We ran r2SCAN + transition-state theory with a kT/h prefactor on a near-interface Ge dangling bond with two Si and one Ge back-bonds at SiO2 on strain-relaxed Si0.5Ge0.5(001) (1.4 Å into the Si0.5Ge0.5 from interface 1, total charge +1, reaction: Ge-H + H in a bond of the channel → bare Ge + H2) (remark: one path at one site in one model; the same calculation in HSE06 missed its lab check) and found that its log10 of the forward rate constant (s⁻¹) from the ZPE-corrected barrier at 125 °C is 4.6, its log10 of the forward rate constant (s⁻¹) from the ZPE-corrected barrier at 400 °C is 8.3, its log10 of the backward rate constant in s⁻¹, including ZPE correction, at 125 °C is 2.9 and its log10 of the backward rate constant in s⁻¹, including ZPE correction, at 400 °C is 7.2.
We ran harmonic transition-state theory on r2SCAN+rVV10//rev-vdW-DF2 on the surface reaction Al(CH3CH(CH2)CH3)(C5H4C2H5)(ad) → Al(CH3CH(CH2)CH3)(ad) + C5H4C2H5(ad) on Al/Ir-terminated IrAl (110) (remark: the same calculation in rev-vdW-DF2 missed its lab check on barriers; an adsorbate's ring lies on the surface, and has nearly left its metal) and found that its 200 °C forward rate constant, log10(k/s⁻¹) is 9.6, its 300 °C forward rate constant, log10(k/s⁻¹) is 10.2 and its 400 °C forward rate constant, log10(k/s⁻¹) is 10.7.
We ran CCSD(T)//ωB97X-D3(BJ) on gaseous Sc(vinyl)3 (name: trivinylscandium) (remark: not checked against measurements) and found that its vertical ionization energy is 9.03 eV, its first adiabatic ionization energy (cation relaxes to a rearranged structure) is 5.61 eV, its AEA with rearrangement upon electron attachment is 0.21 eV and its VDE of the anion after isomerisation is 0.81 eV.
We ran DD-PBE0 on HSE06 geometries on a vacancy–sulfur defect pair (V_Ga–S_As) in ZB GaAs (charge 0, spin 1, about Cs symmetry) (remark: the ground state is unsure) and found that its combined contribution of all arsenic atoms to the net spin magnetisation is 1.66 electrons, its combined contribution of all gallium atoms to the net spin magnetisation is 0.32 electrons and its combined contribution of all sulfur atoms to the net spin magnetisation is 0.01 electrons.
We ran rev-vdW-DF2 on the reaction CH3OH* → CH3* + OH* on Ru(10-15) precovered with 8.9 CO per nm² (1.35 nm² cell) (remark: the layer rearranges into a higher form than its reference, and a lower one may exist; the search may have missed a lower arrangement of the layer) and found that its carbon-oxygen distance in the activated complex (bond being broken) is 2.09 angstrom, its ν_imag of the transition state (magnitude, slab frozen) is 500 cm-1, its net Bader charge on the adsorbate in the activated complex is -0.03 e and its zero-point energy contribution to the forward activation barrier is -0.14 eV.
We ran binary-encounter-Bethe (BEB) theory on G0W0 levels//ωB97X-D3(BJ) on gaseous CH3CF3 (name: 1,1,1-trifluoroethane) (remark: not checked against measurements) and found that its total electron-impact ionization cross section Q_ion(200 eV) is 6.92 Å², its total electron-impact ionization cross section Q_ion(500 eV) is 4.50 Å² and its total electron-impact ionization cross section Q_ion(1000 eV) is 2.85 Å².
When Hf0.75Zr0.25O2 (polar orthorhombic Pca2₁) doped with Sc on 12.5% of the cation sublattice and charge-balanced by vacancies on 3.12% of O sites (stress-free, one quasi-random Hf21Zr7Sc4O62 cell) is calculated with r2SCAN meta-GGA, the ⟨ε^S⟩, static relative permittivity is 25.6, the static relative permittivity ε_r along the long axis a at constant strain is 19.9, the clamped static relative permittivity along b is 24.6 and the static k value along the polar c axis at fixed strain is 32.2.
When an O vacancy near the interface of SiO2 on strain-relaxed Si0.25Ge0.75(001) (5.4 Å into the amorphous SiO2 from interface 1, total charge 0, reaction: Si-Si + H2 → Si-H + H-Si) is calculated with HSE06 + transition-state theory with a kT/h prefactor (remark: one path at one site in one model; not checked against measurements), the log10 of the forward rate constant (s⁻¹) from the ZPE-corrected barrier at 125 °C is -14.9, the log10 of the forward rate constant (s⁻¹) from the ZPE-corrected barrier at 400 °C is -3.3, the log10 of the backward rate constant in s⁻¹, including ZPE correction, at 125 °C is -27.3 and the log10 of the backward rate constant in s⁻¹, including ZPE correction, at 400 °C is -10.6.
We ran r2SCAN+rVV10 on magnesium-doped ZrO2, antipolar orthorhombic phase (Pbca), 6.25% of cation sites doped, 3.12% of oxygen sites vacant as compensation (clamped to the polar phase's (111) plane at +2% biaxial strain, in its own lowest orientation, one quasi-random Zr30Mg2O62 cell) (remark: not checked against measurements) and found that its calculated bandgap energy (counting any defect levels) is 4.02 eV.
When one impact of a neutral 15 eV Ar atom on unterminated amorphous InGaZnO4 (incident along the normal, aimed at a point 0.1 Å from the middle of the widest gap between the top atoms, on a line that passes 1.13 Å from O 1.8 Å below the top and 1.83 Å from Zn 2.4 Å below the top, slab at 0 K) is calculated with r2SCAN+rVV10 on r2SCAN geometries (remark: not checked against measurements; one trajectory, not a mean; a learned potential made the glass), the net impact-induced energy change after slab relaxation, counting departed species at rest and taking the unimpacted slab plus free projectile as zero is 1.74 eV.
We ran rev-vdW-DF2//r2SCAN+rVV10 on CHF3 on Si(111) terminated by one CH3 group per surface Si atom (coverage 0.87 per nm², intact) (remark: not checked against measurements) and found that its adsorbate binding energy E_b (more negative = stronger binding) is -0.13 eV.
We ran HISS on chlorine substituting for oxygen in amorphous indium gallium zinc oxide (In:Ga:Zn = 1:1:2) (at an O site originally bonded to In at 2.04 Å, Zn at 2.07 Å, Zn at 2.10 Å, In at 2.17 Å) (remark: a learned potential made the glass; not checked against measurements; one site in one model; one of its charges may have a lower form; includes a lasting rearrangement of the glass) and found that its E_c − ε(+1/-1) is -0.26 eV.
When an Al vacancy near the interface of pseudomorphic Al0.5Ga0.5N on GaN(0001) (4.1 Å into the Al0.5Ga0.5N from interface 1, the Ga face, (0001), of GaN against Al0.5Ga0.5N, at a site bonded to 4 N) is calculated with HSE06 hybrid DFT (remark: one site in one model; a broken-symmetry spin state; this method missed its lab check), the effective correlation energy U_eff at charge state 0 is 0.69 eV.
When a (110) superlattice of perovskite SrTiO3 and SrZrO3 (3 and 1 cation planes in turn, stress-free, space group P21, pseudocubic axes a ≤ b) is calculated with DFT (PBEsol) (remark: the same calculation in r2SCAN+rVV10 missed its lab check; the cell is polar, so this may be a frozen ferroelectric's response; omits the quantum motion that keeps real SrTiO3 non-polar), the a-axis soft-mode frequency is 45 cm-1, the b-axis soft-mode frequency is 45 cm-1, the soft-mode frequency (E ∥ c) is 132 cm-1, the relative contribution of the soft mode to the lattice dielectric constant along a is 0.10, the fractional soft-mode contribution to ε_ion along b is 0.13 and the fraction of the c-axis ionic permittivity due to the soft mode is 0.19.
We ran r2SCAN+rVV10 on polar orthorhombic (Pca21) ZrO2 with N on 3.12% of the anion sites and compensating vacancies on 1.56% of the O sites (clamped to the polar phase's (001) plane at -2% biaxial strain, in its own lowest orientation, Zr32O61N2 cell) and found that its mean atomic charge of Zr from Bader analysis is 2.67 e, its mean atomic charge of O from Bader analysis is -1.35 e and its mean atomic charge of N from Bader analysis is -1.69 e.
When the hydroxyl-covered (111) facet of bixbyite-structured Y2O3 carrying 3.1 bridged OH groups per square nanometer, after taking up 0.5 HCl per square nanometer (1.94 nm² cell) is calculated with r2SCAN+rVV10, the ΔV_vac relative to the unmodified surface, referenced to the bulk-like potential in the slab interior is 0.30 eV.
We ran r2SCAN on r2SCAN+rVV10 geometries on 2H-MoTe2 (P63/mmc) with O on 6.25% of the Te sites (1.6×10²¹ cm⁻³) (bulk layered crystal, periodic array of neutral dopants, at the undoped r2SCAN+rVV10 lattice, no spin-orbit coupling) (remark: the same calculation in HSE06 missed its lab check; other states lie between the host-like edges) and found that its calculated energy gap change due to doping, between the band edges of host character is -0.210 eV.
When Hf(MeCp)2(CH3) adsorbed on Si-terminated HfSi(210) (axes b < c < a) is calculated with optB88-vdW//rev-vdW-DF2 (remark: the same calculation in rev-vdW-DF2 missed its lab check), the E_form (ref. Hf(s), CH4(g), H2(g)) is 9.53 eV.
We ran TASK on a V_O–S complex near the Si(001)/HfO2 interface (0.3 Å into the amorphous HfO2 from interface 1, the upper (001) face of Si against HfO2) (remark: one site in one model; includes a wider rearrangement of the stack; the same calculation in HSE06 missed its lab check) and found that its energy of the +2/0 charge transition level above the valence-band maximum of silicon is 0.35 eV.
When an intermediate of the gas-phase ligand exchange Sc(CH3)2Cl + Al(CH3)3 → Sc(CH3)3 + Al(CH3)2Cl (singlet, with both the old and the new bonds) is calculated with PBE0-D3(BJ)//ωB97X-D3(BJ) (remark: not checked against measurements), the 298 K enthalpy referenced to the isolated reactants is -143.7 kJ/mol.
When a substitutional antimony dopant (Sb_Ni) in fcc Ni is calculated with DFT (PBEsol) (remark: the same calculation in RPBE missed its lab check), the isotropic elastic dipole (positive for lattice expansion) is 11.9 eV.
We ran LAK on r2SCAN geometries on an O atom (bonded to 2 Ga and 1 Zn at 1.86 to 1.96 Å) (the lower in coupling of 2 such) in gallium zinc oxide (amorphous, 1 Ga per 2 Zn) (defect-free, quenched sample 5) (remark: such values missed their lab check; a learned potential made the glass) and found that its ¹⁷O QCC (C_Q) is 4.49 MHz.
We ran DD-PBE0 on HSE06 geometries on a vacancy–tungsten defect pair (V_O–W_Hf) in ordered Hf0.5Zr0.5O2 (Pc, #7) (polar orthorhombic phase, Hf and Zr in alternate (001) planes, charge +1, spin 1/2, on the O site with 2 Hf and 2 Zr at a mean 2.19 Å, about C1 symmetry, nucleus: Zr with 6 O at 2.06 to 2.23 Å, 3.41 Å from the atom with the most spin) and found that its Voronoi atomic spin population ρ is -0.026 electrons.
When aqueous Si-N acid hydrolysis of SiF3-N(SiH3)2 (SiN cluster model) with H3O⁺ (4 further explicit waters, etchant at 1 mol/L, associative path) is calculated with LC-ωPBE-D3(BJ)/SMD//B3LYP-D4 (remark: this method missed its lab check; probably too high, as the hydronium must stay beside the bond), the G(product complex) − G(separated reactants) at 25 °C is -10.4 kJ/mol.